Computed values

Within RPBE on r²SCAN geometries, platinum diffusion by exchange with a vacancy in NbN (P-6m2) (N-site species + V_N pair, chemical-potential range cut off by elemental precipitation or spontaneous vacancies, stability against other compounds not imposed) (remark: the same calculation in r2SCAN missed its lab check; diffusion in real samples may be far faster) is found to have an E<sub>a</sub> for diffusion, equilibrium c<sub>v</sub>, Nb-rich of 4.36 eV and an E<sub>a</sub> for diffusion, equilibrium c<sub>v</sub>, N-rich of 6.27 eV.